GGA-PBE run on Mo₆C₅ (No. 12), substitutional phosphorus on the carbon site (site 2 of 3), substituted fraction x = 1/15 (remark: doubtful: it includes the strain energy of another functional's geometry) finished: substitution energy = 0.85 eV
revPBE+D3(BJ) run on AgSe₃ (No. 229) finished: shear modulus (Hill average) = 25.93 GPa, Young's modulus (Hill average) = 70.41 GPa, elastic constant C11 = 137.2 GPa, elastic constant C12 = 55.01 GPa, elastic constant C44 = 18.89 GPa, highest zone-centre vibration of the computed cell = 181.2 cm⁻¹
HSE06@PBE run on GaAlP2 (P-4m2), (100) surface, 17.5 Å film finished: ionization energy = 5.96 eV
HSE06@PBE run on Mo₃S₄Se₂, neutral sulfur vacancy (site 2 of 4) in a sheet, 27 atoms per supercell finished: calculated widest gap near the Fermi level = 1.600 eV, calculated gap between filled and empty levels = 1.600 eV
r²SCAN run on MoSn₂ (No. 180) finished: calculated widest gap near the Fermi level = 0.359 eV, calculated gap between filled and empty levels = 0.359 eV
GGA-PBE run on InGaS₃ (No. 155) finished: volume = 20.8 Å³ per atom
WC run on HfIr₃ (No. 221), substitutional yttrium on the hafnium site, substituted fraction x = 1/8 (remark: doubtful: it includes the strain energy of another functional's geometry) finished: substitution energy = 1.68 eV
optB88-vdW run on Sn₃S₂Se₄ (No. 8), 2D form, layer count 2 (remark: doubtful) finished: electron affinity = 5.36 eV
GGA-PBEsol run on D022 NbAl₃ finished: density of states within about 0.4 eV of the Fermi level = 0.155 states/eV per atom
revPBE run on W₂Re (No. 69), (001)-oriented surface, slab thickness = 19.8 Å (remark: doubtful: it includes the strain energy of another functional's geometry) finished: surface energy = 3.27 J/m²
LDA run on Zr₆CN₅ (No. 10), substitutional phosphorus on the nitrogen site (site 3 of 3), substituted fraction x = 1/10 finished: density of states within about 0.4 eV of the Fermi level = 0.315 states/eV per atom
LDA run on InAl₂N₂As (No. 156), (112̄0)-oriented surface, slab thickness = 8.7 Å finished: work function = 4.51 eV